First-principles data

At the r2SCAN+rVV10 level, R32 Ni3S2(10-11) on Fm-3m Rh2P(100) shows an ideal work of separation of 3.01 J/m^2, a shortest interfacial contact distance of 2.32 Å and a work function difference (Ni$_{3}$S$_{2}$ minus Rh$_{2}$P) of 0.19 eV.
At the r2SCAN with HSE06 band edges level, the largely disordered Os$_{3}$Tl/amorphous HfO$_{2}$ interface (remark: a learned potential made the glass; doubtful) shows an E$_{F}$ − E$_{v}$ at the interface of 3.602 eV.
At the r2SCAN+rVV10 with dielectric-dependent hybrid r2SCAN band edges level, I-42d CuGaSe2(110) on I-42d CuInS2(110) shows a valence band offset (CuGaSe$_{2}$ relative to CuInS$_{2}$) of 0.21 eV.
At the r2SCAN+rVV10 with HSE06 band edges level, Fm-3m PbF2(110) on Pbcn CaB2O4(001) shows a valence band offset (PbF$_{2}$ relative to CaB$_{2}$O$_{4}$) of -0.17 eV.
According to DFT-HSE06, Ga_Si substitutional impurity at the NiSi(100)∥Si(111) interface (1.3×10¹⁴/cm²) (remark: an idealized interface; the same calculation in r2SCAN failed its lab check) has an electron SBH of 0.54 eV and a φ$_{B}$,p of 0.61 eV.
According to DFT-r2SCAN, the interface of C54-TiSi2(010) on Si(001) (remark: an idealized interface; this method failed its lab check) has an electron SBH of 0.27 eV and a φ$_{B}$,p of 0.51 eV.
According to HSE06 + spin-orbit coupling, Hg0.5625Zn0.4375S/MgS on ZnS0.0625Se0.9375(001) has a conduction band offset (MgS relative to Hg$_{0.5625}$Zn$_{0.4375}$S) of 1.789 eV, a valence band offset (Hg$_{0.5625}$Zn$_{0.4375}$S relative to MgS) of 1.361 eV, a computed energy gap of Hg$_{0.5625}$Zn$_{0.4375}$S of 1.395 eV and a computed energy gap of MgS of 4.545 eV.
According to HSE06 with r2SCAN's spin-orbit shift, HfS$_{2}$/GaS bilayer has a computed energy gap of GaS of 3.297 eV and a computed energy gap of HfS$_{2}$ of 2.007 eV.
According to HSE06 + spin-orbit coupling, the In$_{0.1875}$Ga$_{0.8125}$As$_{0.8125}$P$_{0.1875}$/AlAs interface, (001) orientation, at the in-plane lattice constant of GaAs has a conduction band offset (AlAs relative to In$_{0.1875}$Ga$_{0.8125}$As$_{0.8125}$P$_{0.1875}$) of 0.192 eV, a valence band offset (In$_{0.1875}$Ga$_{0.8125}$As$_{0.8125}$P$_{0.1875}$ relative to AlAs) of 0.548 eV, a computed energy gap of In$_{0.1875}$Ga$_{0.8125}$As$_{0.8125}$P$_{0.1875}$ of 1.232 eV and a computed energy gap of AlAs of 1.971 eV.
According to r2SCAN with hybrid band edges, a 4H-SiC channel with an amorphous La$_{0.7}$Zr$_{0.3}$O$_{1.65}$ dielectric (remark: a learned potential made the glass; this method failed a lab check: barrier for electrons) has a conduction band offset (barrier for electrons) of 0.298 eV.
According to HSE06 + spin-orbit coupling, Si0.78125Ge0.21875/Ge on Si0.75Ge0.25(001) has a conduction band offset (Ge relative to Si$_{0.78125}$Ge$_{0.21875}$) of 0.370 eV, a valence band offset (Si$_{0.78125}$Ge$_{0.21875}$ relative to Ge) of -0.810 eV, a computed energy gap of Si$_{0.78125}$Ge$_{0.21875}$ of 1.023 eV and a computed energy gap of Ge of 0.583 eV.
According to r2SCAN+rVV10, P63/mmc Hf(10-11) on Pnnm RuSb2(010) (remark: this method failed a lab check: work of separation) has an ideal work of separation of 3.19 J/m^2.
At the r2SCAN with HSE06 band edges level, the crystalline ReZr/amorphous ZrO$_{2}$ interface, with 2 interfacial O atoms per nm² (remark: a learned potential made the glass; doubtful) shows an E$_{F}$ − E$_{v}$ at the interface of 4.161 eV.
At the r2SCAN+rVV10 level, Pmmn Cu3Al(001) on R-3m B(10-11) (remark: this method failed a lab check: work of separation) shows an ideal work of separation of 3.45 J/m^2.
At the r2SCAN+rVV10 with HSE06 band edges level, AgInSe$_{2}$(110) on top of InGaAs$_{2}$(112) [zincblende (110)], fit 2 (remark: not checked against measurements) shows a valence band offset (AgInSe$_{2}$ relative to InGaAs$_{2}$) of -0.60 eV and a conduction band offset (AgInSe$_{2}$ relative to InGaAs$_{2}$) of -0.28 eV.
At the r2SCAN+rVV10 level, Cmcm NiB(010) on F-43m CdS(100) shows a shortest interfacial contact distance of 1.89 Å and a potential step due to the interface dipole of -1.09 eV.